PrBS3 [P-1] by r2SCAN meta-GGA => density 3.49 g/cm³, energy above competing phases 76 meV/atom
half-Heusler LiGaSi by r2SCAN meta-GGA => density 3.52 g/cm³, energy above competing phases 37 meV/atom, cohesive energy 3.24 eV/atom
HfGeTe4 [Cmc21] by vdW-DF-cx => density 7.40 g/cm³; vs experimental value: density 7.35 g/cm³ (orthorhombic, 113 K, X-ray density)
LuRe2OsSi2 [Amm2] by r2SCAN meta-GGA => density 13.57 g/cm³, energy above competing phases 46 meV/atom, cohesive energy 6.63 eV/atom, states at Fermi level 0.42 per eV per atom
CrV3O5F [P1] by r2SCAN+rVV10 => density 4.96 g/cm³, energy above competing phases 31 meV/atom, cohesive energy 6.00 eV/atom
La2MgRu3 [P6_3/mmc], NSP calculation by r2SCAN meta-GGA => density 8.48 g/cm³, cohesive energy 4.82 eV/atom, states at Fermi level 1.373 per eV per atom
Sm3Mg2N5S2 [P4/nmm] by r2SCAN+rVV10 => density 5.18 g/cm³, energy above competing phases 50 meV/atom
RbS [P63/mmc] by r2SCAN+rVV10 => density 3.00 g/cm³, energy above competing phases 8 meV/atom, cohesive energy 3.05 eV/atom; vs experimental value: RbS (phase not stated): density 2.79 g/cm³
Cs3CuO3 [C2/m] by r2SCAN+rVV10 => density 5.41 g/cm³, energy above competing phases 77 meV/atom, cohesive energy 3.29 eV/atom
B2 SmRh by GGA-PBE => density 9.80 g/cm³, energy above competing phases 11 meV/atom, states at Fermi level 0.63 per eV per atom
Na2FeTeO6 [P-31c] by r2SCAN+U => density 4.59 g/cm³, energy above competing phases 14 meV/atom
BaNi2Ge [Pmmn] by r2SCAN meta-GGA => density 6.64 g/cm³, energy above competing phases 19 meV/atom, cohesive energy 4.20 eV/atom, states at Fermi level 0.48 per eV per atom
ordered In0.75Ga0.25Br [Pmma] by r2SCAN+rVV10 => density 4.95 g/cm³, energy above competing phases 26 meV/atom, cohesive energy 2.81 eV/atom
NaPtZn2 [Fm-3m] by r2SCAN meta-GGA => density 9.44 g/cm³, cohesive energy 2.74 eV/atom, states at Fermi level 0.32 per eV per atom
GdO(NO3) [Aem2] by r2SCAN+rVV10 => density 5.31 g/cm³, energy above competing phases -5 meV/atom, cohesive energy 5.24 eV/atom
Ni3ZnN [Pm-3m] by GGA-PBE => density 7.95 g/cm³, energy above competing phases -33 meV/atom, cohesive energy 4.27 eV/atom, states at Fermi level 0.58 per eV per atom